* PtAl6Si2 (P-62m): HSE06 hybrid DFT density of electronic states g(E) within roughly 0.2 eV on either side of the Fermi level 0.228 states/eV per atom
* Ir1 Sr1 Zn2 (No. 160), ε<sub>biax</sub> = -1.5% in the (0001) plane: HSE06 hybrid DFT density of electronic states g(E) within roughly 0.2 eV on either side of the Fermi level 0.318 states/eV per atom, Fermi-surface average of v<sub>F</sub> 5.423 10⁵ m/s, elastic strain energy 6.925 meV atom⁻¹, average in-plane stress (tensile positive) -3.300 GPa
* Rh3 Zn1 (No. 47): rev-vdW-DF2 density of electronic states g(E) within roughly 0.2 eV on either side of the Fermi level 1.133 states/eV per atom, Fermi-surface average of v<sub>F</sub> 2.805 10⁵ m/s
* Au1 Ca2 Pd1 (No. 225), (110)-plane biaxial strain: +1%, cell clamped out of plane: HSE06 hybrid DFT density of electronic states g(E) within roughly 0.2 eV on either side of the Fermi level 0.329 states/eV per atom, Fermi-surface average of v<sub>F</sub> 8.736 10⁵ m/s, elastic strain energy 1.603 meV atom⁻¹, average in-plane stress (tensile positive) 1.122 GPa
* Mo1 S4 Te1 (No. 10), ε<sub>biax</sub> = +2% in the (100) plane: r2SCAN+rVV10 density of electronic states g(E) within roughly 0.2 eV on either side of the Fermi level 0.176 states/eV per atom, degree of spin polarisation around E<sub>F</sub> 99.87 %, maximum atom-resolved spin moment 1.766 Bohr magnetons, elastic strain energy 9.014 meV atom⁻¹, average in-plane stress (tensile positive) 3.115 GPa
* As1 Ga1 In4 Sb4 (No. 160), pressure: 4.5 GPa: BLYP density of electronic states g(E) within roughly 0.2 eV on either side of the Fermi level 0.041 states/eV per atom
* MgAg3 (I4/mmm): DFT (PBEsol) density of electronic states g(E) within roughly 0.2 eV on either side of the Fermi level 0.282 states/eV per atom, Fermi-surface average of v<sub>F</sub> 12.79 10⁵ m/s, Drude plasma energy ħω_p averaged over directions 8.566 eV, intraband plasma frequency ω<sub>p</sub> (E ∥ ab) 8.449 eV, c-axis Drude plasma frequency 8.795 eV, direction-averaged ρλ 8.796 10⁻¹⁶ Ω m²
* Au1 Hf1 Nb1 Ti1 (No. 99): HSEsol density of electronic states g(E) within roughly 0.2 eV on either side of the Fermi level 0.740 states/eV per atom, Fermi-surface average of v<sub>F</sub> 4.824 10⁵ m/s
* Al3 Co4 Ge1 (No. 123), ε<sub>biax</sub> = -2% in the (001) plane: DFT-LDA density of electronic states g(E) within roughly 0.2 eV on either side of the Fermi level 0.622 states/eV per atom, degree of spin polarisation around E<sub>F</sub> 2.50 %, maximum atom-resolved spin moment 0.339 Bohr magnetons
* Co1 Ni1 O2 (No. 166), (0001)-plane biaxial strain: +3.6%, cell clamped out of plane: DFT (PBEsol) density of electronic states g(E) within roughly 0.2 eV on either side of the Fermi level 0.545 states/eV per atom, Fermi-surface average of v<sub>F</sub> 2.000 10⁵ m/s, elastic strain energy 29.38 meV atom⁻¹, average in-plane stress (tensile positive) 12.96 GPa
* FeB-type titanium monosilicide (No. 62), ε<sub>biax</sub> = +1.6% in the (100) plane: SCAN density of electronic states g(E) within roughly 0.2 eV on either side of the Fermi level 0.283 states/eV per atom, elastic strain energy 7.056 meV atom⁻¹, average in-plane stress (tensile positive) 4.916 GPa
* HfZrSbN (P-6m2): LDA+SOC density of electronic states g(E) within roughly 0.2 eV on either side of the Fermi level 0.416 states/eV per atom
* CuAl2-type Ta<sub>2</sub>Ni (No. 140), ε<sub>biax</sub> = +3% in the (001) plane: BEEF-vdW density of electronic states g(E) within roughly 0.2 eV on either side of the Fermi level 1.000 states/eV per atom, elastic strain energy 33.16 meV atom⁻¹, average in-plane stress (tensile positive) 10.71 GPa
* Cu2 Hf1 P2 (No. 164): DFT (PBEsol) density of electronic states g(E) within roughly 0.2 eV on either side of the Fermi level 0.129 states/eV per atom, G<sub>H</sub> 66.62 GPa, Hill Young's modulus E<sub>H</sub> 173.9 GPa, elastic tensor component C<sub>11</sub> 257.6 GPa, elastic tensor component C<sub>12</sub> 97.20 GPa, elastic tensor component C<sub>13</sub> 96.39 GPa
* Nb2 Pt1 (No. 140), ε<sub>biax</sub> = -0.8% in the (001) plane: r2SCAN meta-GGA density of electronic states g(E) within roughly 0.2 eV on either side of the Fermi level 0.872 states/eV per atom, elastic strain energy 3.233 meV atom⁻¹, average in-plane stress (tensile positive) -3.604 GPa
* Cu2 Ge1 La2 Sn1 (No. 187): DFT-LDA (remark: doubtful: the average over energy may be far from the value at the Fermi level itself, and can even change the other way) density of electronic states g(E) within roughly 0.2 eV on either side of the Fermi level 0.429 states/eV per atom